DFT results

| Crystal | Space group | System | Functional | Result |
|---|---|---|---|---|
| monoclinic Cu2PdSn | P2_1/m | +0.5% biaxial strain in the (001) plane | PET-OMAD-S (machine-learned potential) | E(ε) − E(0) 0.340 meV per atom; average in-plane stress (tensile positive) 0.764 GPa |
| Li2HOI | Pnma | +1.8% shear strain between [100] and [010] | RPBE | E(ε) − E(0) 0.095 meV per atom; shear stress 0.082 GPa |
| hexagonal KSrCO3F | P-6m2 | +1.5% uniaxial strain along [0001], other dimensions held | r²SCAN | E(ε) − E(0) 1.148 meV per atom; axial stress under uniaxial loading (tensile positive) 1.494 GPa |
| MoSe2 | - | atomically thin sheet, -1.5% biaxial strain in its plane | Stillinger-Weber (force field) | E(ε) − E(0) 6.219 meV per atom; avg. in-plane σ2D (tension > 0) -2.167 N/m |
| orthorhombic Ca2Si | Pnma | -3% uniaxial strain along [010] | r²SCAN | E(ε) − E(0) 4.887 meV per atom; axial stress under uniaxial loading (tensile positive) -1.867 GPa |
| rhombohedral BiSbSe2Te | R3m | +0.75% biaxial strain in the (0001) plane | revPBE+D3 | E(ε) − E(0) 0.734 meV per atom; average in-plane stress (tensile positive) 0.572 GPa |
| trigonal Mg2STe | P3m1 | +1% biaxial strain in the (0001) plane | SevenNet-0 (machine-learned potential) | E(ε) − E(0) 1.254 meV per atom; average in-plane stress (tensile positive) 0.686 GPa |
| BaCdSb2 | I4/mmm | -4.5% biaxial strain in the (001) plane | PBEsol | E(ε) − E(0) 40.69 meV per atom; average in-plane stress (tensile positive) -5.000 GPa |
| trigonal CdZn5S5Se | P3m1 | -2% biaxial strain in the (11-20) plane | Stillinger-Weber (force field) | E(ε) − E(0) 7.637 meV per atom; average in-plane stress (tensile positive) -3.001 GPa |
| Li3Co2VO6 | C2/m | -2% uniaxial strain along [010] | SevenNet-l3i5 (machine-learned potential) | E(ε) − E(0) 1.570 meV per atom; axial stress under uniaxial loading (tensile positive) -2.949 GPa |
| 4H-SiC | P63mc | +2.4% biaxial strain in the (0001) plane | PBEsol | E(ε) − E(0) 20.67 meV per atom; average in-plane stress (tensile positive) 13.01 GPa |
| bismuthinite (Bi2S3) | - | +2.4% biaxial strain in the (001) plane | PBE+D3(BJ) | E(ε) − E(0) 6.182 meV per atom; average in-plane stress (tensile positive) 1.724 GPa |
| CaF2-type CoSi2 | - | +3% uniaxial strain along [110], other dimensions held | MACE-MPA-0 (machine-learned potential) | E(ε) − E(0) 11.00 meV per atom; axial stress under uniaxial loading (tensile positive) 8.607 GPa |
| monoclinic HfZr4V2N7 | Cm | +2% biaxial strain in the (001) plane, other dimensions held | PET-MAD-S 1.6 (machine-learned potential) | E(ε) − E(0) 14.48 meV per atom; average in-plane stress (tensile positive) 9.767 GPa |
| hexagonal diamond Si | P63/mmc | -2.25% biaxial strain in the (0001) plane | r²SCAN | E(ε) − E(0) 16.09 meV per atom; average in-plane stress (tensile positive) -5.855 GPa |
| rhombohedral Al3GaS6 | R3 | +0.75% uniaxial strain along [0001] | WC | E(ε) − E(0) 0.449 meV per atom; axial stress under uniaxial loading (tensile positive) 1.082 GPa |
| orthorhombic GeSi3O8 | Immm | -0.75% biaxial strain in the (001) plane | rigid-ion Morse (force field) | E(ε) − E(0) 2.076 meV per atom; average in-plane stress (tensile positive) -5.213 GPa |
| hexagonal ScTlS2 | P6_3/mmc | +1% biaxial strain in the (10-10) plane | PBEsol | E(ε) − E(0) 1.587 meV per atom; average in-plane stress (tensile positive) 1.131 GPa |
| MnTiO3 | R3c | -2.25% biaxial strain in the (0001) plane | MACE-MPA-0 (machine-learned potential) | E(ε) − E(0) 12.07 meV per atom; average in-plane stress (tensile positive) -7.527 GPa |
| monoclinic Sn2Ge3 | Cm | +0.75% biaxial strain in the (001) plane | GFN1-xTB (tight binding) | E(ε) − E(0) 0.946 meV per atom; average in-plane stress (tensile positive) 0.699 GPa |
| monoclinic Zn2Al3 | C2/m | +2% biaxial strain in the (100) plane, other dimensions held | MACE-MPA-0 (machine-learned potential) | E(ε) − E(0) 5.794 meV per atom; average in-plane stress (tensile positive) 2.723 GPa |
| GeSi6 | R3m | +4.5% shear strain between [11-20] and [1-100] | SevenNet-0 (machine-learned potential) | E(ε) − E(0) 5.904 meV per atom; shear stress 1.975 GPa |
| Ruddlesden-Popper Sr2SnO4 | I4/mmm | -0.8% biaxial strain in the (110) plane | rigid-ion Morse (force field) | E(ε) − E(0) 1.317 meV per atom; average in-plane stress (tensile positive) -1.780 GPa |
| CsCl-type TiRu | - | -2.4% uniaxial strain along [110] | PET-OMat-S (machine-learned potential) | E(ε) − E(0) 6.919 meV per atom; axial stress under uniaxial loading (tensile positive) -6.322 GPa |
| trigonal GeSi3 | P3m1 | -1.2% biaxial strain in the (0001) plane | PBE | E(ε) − E(0) 4.115 meV per atom; average in-plane stress (tensile positive) -2.597 GPa |
| Hf2S3O | P21 | -2.4% biaxial strain in the (100) plane | PBE | E(ε) − E(0) 9.353 meV per atom; average in-plane stress (tensile positive) -3.230 GPa |
| monoclinic AgCu7O4 | C2/m | +4.5% biaxial strain in the (001) plane | PBE | E(ε) − E(0) 4.109 meV per atom; average in-plane stress (tensile positive) 0.960 GPa |
| rhombohedral AgBiSeTe | R3m | +2.4% biaxial strain in the (11-20) plane | CHGNet 0.3.0 (machine-learned potential) | E(ε) − E(0) 0.241 meV per atom; average in-plane stress (tensile positive) 0.030 GPa |
| trigonal Ga3PSb2 | P3m1 | +3% uniaxial strain along [11-20] | PET-OMAD-S (machine-learned potential) | E(ε) − E(0) 5.072 meV per atom; axial stress under uniaxial loading (tensile positive) 2.111 GPa |
| trigonal SrCeO3 | P3m1 | +1.6% biaxial strain in the (0001) plane | PBE | E(ε) − E(0) 5.067 meV per atom; average in-plane stress (tensile positive) 3.333 GPa |
| hexagonal IrAl5Cu | P-6m2 | +3% biaxial strain in the (0001) plane | PET-OMAD-S (machine-learned potential) | E(ε) − E(0) 10.41 meV per atom; average in-plane stress (tensile positive) 3.497 GPa |
| monoclinic Ti2HfO5 | Cm | +2.4% biaxial strain in the (001) plane, other dimensions held | MACE-MPA-0 (machine-learned potential) | E(ε) − E(0) 10.29 meV per atom; average in-plane stress (tensile positive) 5.217 GPa |